Computed values

Q: What does HSE give for a N vacancy neighboring Al-site B in wurtzite AlN in P63mc (total spin moment of 0 μB in the +3 charge state and 1 μB in the +2 charge state) (remark: such energies were too low in their lab check)?
A: The vertical transition energy for radiative electron capture, initial charge state +3 is 2.91 eV, the E_abs for electron photoemission to the conduction band from q = +2 (vertical) is 5.54 eV, the vertical luminescence energy for valence-band hole capture, initial defect charge +2 is 0.05 eV and the vertical photoionization energy for hole emission from charge state +3 is 2.69 eV.

Task: estimate the DD-PBE0 on HSE06 geometries result for an O vacancy neighboring Hf-site Al in HfO2 in Pca21 (charge +2, spin 1/2, on the O site with 4 Hf at a mean 2.18 Å, about C1 symmetry, nucleus: O with 1 Al at 1.96 Å and 2 Hf at 2.05 to 2.17 Å, 2.38 Å from the atom with the most spin) (remark: the electron may be partly the host's own).
Answer: a_iso(¹⁷O) -35.9 MHz, anisotropic part b of the ¹⁷O hyperfine interaction (A∥ = a_iso + 2b) -32.4 MHz, quadrupolar coupling constant χ of oxygen-17 -2.33 MHz and local spin population from Voronoi analysis 0.195 electrons

Task: estimate the r²SCAN result for the TaN (100) surface in Fm-3m (15.4 Å thick slab, stepped cleavage, 3.11 × 6.22 Å surface cell, N atom 2.32 Å below the topmost atom on one of the two surfaces) (remark: in r2SCAN the structure is unstable, or nearly so, even before it's strained; may depend on the slab's thickness; r2SCAN probably overstates the clean faces' magnetism; the clean faces are a reconstruction, which may need heat to form; the slab has begun to turn into another phase).
Answer: q_Bader -1.69 e and minimum N-Ta distance 2.01 Å

Q: What does r2SCAN+rVV10//rev-vdW-DF2 give for the reaction SiH3N(CH3)2* → SiH2N(CH3)2* + H* on Si-terminated Mo3Si(110) precovered with 3.7 PF3 per nm² (A = 1.35 nm²) (remark: the same calculation in rev-vdW-DF2 missed its lab check on clean surfaces' barriers; the layer rearranges into a higher form than its reference, and a lower one may exist)?
A: The activation energy from the adsorbed reactant is 0.15 eV, the energy of the activated complex relative to the reactant in the gas phase is -1.49 eV and the difference in gas-referenced transition-state energy between the covered and clean surfaces (covered − clean) is 0.81 eV.

Q: What does HISS give for Ge on Al's site in α-Al2O3 in R-3c (net spin 1 μB at charge -2 and 0 μB at charge -3) (remark: one charge is never the lowest (negative U); such values missed their lab check)?
A: The Franck–Condon shift d_FC in charge state -2, from the geometry of charge state -3 is 1.72 eV and the Franck–Condon shift d_FC in charge state -3, from the geometry of charge state -2 is 1.90 eV.

Q: What does r2SCAN + transition-state theory give for amorphous indium gallium zinc oxide (In:Ga:Zn = 2:2:1 in atomic ratio) with interstitial hydrogen (sample #8, 168 atoms) (remark: a learned potential made the glass; the activation energy is too high, to judge by measurements)?
A: The E_a(D) of the defect (q = +1, 100–400 °C) is 1.00 eV and the log10 of the Arrhenius prefactor of the diffusivity in cm²/s for charge +1 between 100 and 400 °C is -1.7.

Q: What does RPBE//rev-vdW-DF2 give for the reaction Al(iPr-amd)(CH3)2* → Al(iPr-amd)(CH3)* + CH3* on Al/Cu-terminated η2-CuAl(001) (axes b < c < a) (iPr-amd: N,N'-diisopropylacetamidinate) (remark: this method puts whole depositions too far uphill)?
A: The Δ_rE for separately adsorbed species is -1.07 eV.

Task: estimate the r²SCAN result for Zr-site Ta neighboring O-site Cl in monoclinic ZrO2 in P21/c (q = -2, 3-fold coordinated O site, host O–Zr bond lengths 2.05–2.16 Å) (remark: such values missed their lab check).
Answer: initial-state O 1s ΔBE referenced to the defect-free host (1 atom, distance to defect center 2.1 Å, algebraic minimum over 2 nonequivalent sites at that distance) -0.40 eV, initial-state O 1s core-level binding energy shift relative to the pristine crystal for an atom 2.1 Å from the defect center (higher value of 2 inequivalent site types at that distance) -0.16 eV, ΔE_B(O 1s) w.r.t. perfect bulk (initial-state approx., 1 atom, 2.4 Å from defect center) -0.06 eV, ΔE_B(O 1s) w.r.t. perfect bulk (initial-state approx., 1 atom, 2.6 Å from defect center) -0.77 eV, ΔE_B(O 1s) w.r.t. perfect bulk (initial-state approx., 1 atom, 2.8 Å from defect center) -0.24 eV and ΔE_B(O 1s) w.r.t. perfect bulk (initial-state approx., 1 atom, 3.3 Å from defect center) -0.20 eV

Task: estimate the TASK on r2SCAN+rVV10 geometries result for (0001)-oriented wurtzite AlN between short-circuited titanium-terminated TiN(111) electrodes (8 cation planes thick, rock-salt TiN strained to fit the film, abrupt single-domain model, with 1 N added for each outermost cation at its top interface, polarized away from the top interface) (remark: not checked against measurements; an electrode reconstructed).
Answer: internal electric field along the film normal (positive along the polarization) -7.1 MV/cm

Task: estimate the transition-state theory on RPBE//r2SCAN+rVV10 result for the reaction SiF4(g) → SiF3* + F* (dissociative adsorption) at two neighbouring top atoms (bare C and bare C) on 4H-SiC (000-1) surface with the remaining sites H-covered (surface supercell of 0.98 nm²) (remark: r2SCAN+rVV10 missed its lab check on barriers; a barrierless path may exist; a lower path may exist; its electronic state is in doubt).
Answer: log10 of the reaction rate per free site in s⁻¹ from the gas at 1 Torr and 1100 °C -0.6, log10 of the reaction rate per free site in s⁻¹ from the gas at 1 Torr and 1350 °C 0.0 and log10 of the reaction rate per free site in s⁻¹ from the gas at 1 Torr and 1600 °C 0.5

Q: What does r2SCAN+rVV10 give for the reaction H2O(g) → OH* + H* (dissociative adsorption) at facing atoms of two dimer rows (bare Si and bare Si) on (2×1) Si(001) at zero adsorbate coverage (simulation cell of area 2.36 nm²) (remark: this method missed its lab check on barriers; a state with two lone dangling bonds may have a lower, spin-polarized form)?
A: The E(TS) − E(adsorbed reactants) is 0.81 eV, the E(TS) − E(separated reactants) is -0.14 eV and the reverse activation barrier E_a,r is 2.42 eV.

Q: What does DD-PBE0 give for F_O in amorphous In-Zn oxide (In:Zn = 1:2) (at an O site originally bonded to Zn at 1.95 Å, In at 2.15 Å, In at 2.23 Å, Zn at 2.46 Å, In at 2.48 Å) (remark: a learned potential made the glass; not checked against measurements; one site in one model)?
A: The Fermi level, counted upwards from the conduction band minimum, at which the ion takes two electrons and parts into a neutral O vacancy and a distant ion (charge +1) is 0.94 eV.

Q: What does LAK on r2SCAN geometries give for an O atom (bonded to 3 In and 1 Zn; 2.91 Å from the defect) at an O vacancy holding one H (charge +1; as H on metal; the missing O was bonded to 3 In and 1 Zn; nearest metals In at 2.1 Å, In at 2.2 Å, In at 2.5 Å, Zn at 2.7 Å and In at 3.6 Å) in amorphous In-Zn mixed oxide with a molar In-to-Zn ratio of 2:1 (remark: such values missed their lab check; a learned potential made the glass; includes a lasting rearrangement of the glass; the sign means little, as η is near 1)?
A: The ¹⁷O NMR quadrupolar coupling parameter C_Q is 2.34 MHz.

Q: What does r²SCAN give for an O atom (bonded to 2 In and 2 Zn; 2.70 Å from the defect) at an O vacancy with one H 2.7 Å away (charge -1; as H on metal; the missing O was bonded to 1 In, 1 Ga and 1 Zn; the metals nearest to the vacant site are Ga at 1.6 Å, Zn at 1.7 Å, In at 2.3 Å, Zn at 3.2 Å and Zn at 3.7 Å) in amorphous In-Ga-Zn-O (In:Ga:Zn = 5:1:6) (remark: not checked against measurements; a learned potential made the glass; it may ionize in a larger cell; metals trap two of the electrons, and in HSE06 such forms are almost never as stable as charge +1; without the cell's charged background, about 0.2 eV higher per unit of positive charge; with the core hole its sign may differ)?
A: The initial-state O 1s core-level binding energy shift relative to the O average in the defect-free film is -0.42 eV and the O 1s binding energy shift in the initial-state approximation, relative to the same atom without the defect is -0.16 eV.

Task: estimate the RPBE on r2SCAN geometries result for Zn migration by the vacancy mechanism in TiB2 in P6/mmm (on Ti's site, paired with a vacancy of Ti, rich limits set by the pure elements or spontaneous vacancies, ignoring other compounds) (remark: the same calculation in r2SCAN missed its lab check; may not be converged with the cell's size; an upper bound; diffusion in real samples may be far faster).
Answer: E_a for diffusion, equilibrium c_v, Ti-rich 9.84 eV and E_a for diffusion, equilibrium c_v, B-rich 6.74 eV

Task: estimate the harmonic transition-state theory on r2SCAN+rVV10//rev-vdW-DF2 result for the reaction PtO(CH2CHCH2)* → Pt(CH2CHCH2)* + O* on Pt(111) (remark: the same calculation in rev-vdW-DF2 missed its lab check on barriers).
Answer: log₁₀ of the forward rate constant k_f (s⁻¹) at 200 °C 12.5, log₁₀ of the forward rate constant k_f (s⁻¹) at 300 °C 12.5, log₁₀ of the forward rate constant k_f (s⁻¹) at 400 °C 12.5 and log10 of the reverse rate coefficient in s⁻¹ per surface site at 300 °C, for unit coverages of the reacting species 7.5

Task: estimate the RPBE-D3(0) on r2SCAN+rVV10 geometries result for one Ne atom on free-standing graphene with a trivacancy (in the physisorbed state).
Answer: total spin moment M_s 1 Bohr magnetons

Task: estimate the RPBE//rev-vdW-DF2 result for MoF6* dissociation to MoF5* + F* over F-precovered (7.3 nm⁻²), Si-terminated tetragonal MoSi2(112) (A = 1.24 nm²) (remark: the surface itself rearranges; the layer rearranges into a higher form than its reference, and a lower one may exist; may include a further rebuilding of the surface; the saddle is mainly another motion than the bond's breaking; the clean surface's value is doubtful).
Answer: difference in gas-referenced transition-state energy between the covered and clean surfaces (covered − clean) 2.11 eV

Q: What does r²SCAN give for mode I cleavage on (10-10) in Ni2Al3 in P-3m1 (Ni2Al3-type (D5₁₃), separation across a 1.16 Å interlayer gap, leaving Al outermost on one half and Ni plus Al outermost on the other)?
A: The surface broken bond density D_b is 51.4 per nm² and the longitudinal elastic constant normal to the plane is 274 GPa.

Task: estimate the r²SCAN result for the dangling orbital on indium coordinated by two P and one O in the vicinity of the interface that Al2O3 forms with the In-terminated (001) surface of InP (0.5 Å into the InP from interface 1, the upper cation-terminated (001) face of InP against Al2O3, total charge 0, reaction: In-H → bare In + H in a nearby bond) (remark: one path at one site in one model; the bonds that change differ from those named; only H's modes are counted; not checked against measurements).
Answer: zero-point energy of the transition state minus that of the reactant state, with hydrogen -0.046 eV, zero-point energy correction to the forward activation energy, with deuterium -0.032 eV, ΔZPE‡_rev (H) -0.078 eV, change in reverse barrier height due to zero-point energy, D case -0.055 eV, ZPE(final state) − ZPE(initial state), H isotope 0.032 eV and reaction-energy shift from zero-point motion for ²H 0.023 eV

Task: estimate the r²SCAN result for F interstitial at the As-core 30° Shockley partial dislocation in GaAs in F-43m (Burgers vector 1/6⟨112⟩, line along ⟨110⟩, glide plane (111), core structure: glide set, with its core atoms paired along the line, one defect per 16.0 Å of line) (remark: this method missed its lab check in Si; includes the potential of a charged line, which depends on the cell).
Answer: defect–dislocation binding energy for q = -1, positive for attraction 1.14 eV

Task: estimate the r2SCAN+rVV10//rev-vdW-DF2 result for the reaction SiBr2CH3* → SiBrCH3* + Br* on W(110) (remark: the same calculation in rev-vdW-DF2 missed its lab check; further bonds break past the saddle; the top lies below the separated reactants or products).
Answer: activation energy from the adsorbed reactant 0.00 eV

Q: What does transition-state theory on HSE06-D3(BJ)//r2SCAN+rVV10 with a ωB97M-V cluster correction give for the reaction N-H* + AlH3(NMe3) → N-AlH2(NMe3)* + H2 (first ligand exchange) on β-Si3N4(0001) terminated with 6.0 NH2 and 6.0 NH groups per nm² (simulation cell of area 1.50 nm²) (remark: r2SCAN+rVV10 missed its lab check on barriers)?
A: The log10 k for the surface reaction of the adsorbed reactant (k in s⁻¹, 100 °C) is -2.0, the log10 k for the surface reaction of the adsorbed reactant (k in s⁻¹, 200 °C) is 1.1, the log10 k for the surface reaction of the adsorbed reactant (k in s⁻¹, 300 °C) is 3.2 and the log10 k for the surface reaction of the adsorbed reactant (k in s⁻¹, 400 °C) is 4.6.

Q: What does GGA-PBEsol give for Si on In's site in wurtzite InN in P63mc (charge +1)?
A: The shortest Si–N interatomic distance is 1.81 Å and the d(Si–N) for the 2nd–4th nearest N atoms is 1.82 Å.